DFT results

| compound | symmetry | case | functional | result |
|---|---|---|---|---|
| CaHf2La3O12Ru2 | P1, triclinic | (100) slab | r²SCAN | surface energy per unit area 1.39 J m⁻² |
| CuF3 | R-3c | - | r²SCAN | elongation ratio of the Wulff shape 1.04; Wulff shape flatness 1; proportion of the equilibrium particle surface occupied by the dominant facet type 47 %; ⟨γ⟩_Wulff 0.88 J m⁻²; nanoparticle formation energy (size 5 nm) -1.584 eV/atom; sphericity of the equilibrium crystal shape 0.93 |
| Mg3Be4Te7 | C2 | - | HSE | hole Fermi surface complexity factor (HSE06) 1.1; HSE06 hole effective mass along the lightest direction 0.47 m0; HSE06 hole effective mass along the heaviest direction 0.74 m0; smallest HSE06 direct gap between the top two valence bands near the band edge 0.04 eV; assured hole complexity factor calculated with the HSE06 hybrid functional 1.1; assured hole DOS mass m_dh calculated with the HSE06 hybrid functional 0.62 m0 |
| NaNbO3 | P2/c | - | r²SCAN | energy above the convex hull of competing phases 58 meV atom⁻¹ |
| B6Ba2O12Pb | R-3, rhombohedral | (0001) slab | DD-RSH-CAM, as a correction to r2SCAN | electron affinity χ calculated with DD-RSH-CAM -0.51 eV |
| Hf2HgN2Y | P6_3/mmc, hexagonal | (10-10) slab | r²SCAN | surface energy per unit area 1.57 J m⁻² |
| Mg2In3 | Cmmm | (150) surface | r2SCAN+rVV10 | vacuum work function 3.90 eV |
| Cu3MnRb6S8Se4Ta2 | Fddd, orthorhombic | (031) slab | r²SCAN | surface energy per unit area 0.16 J m⁻² |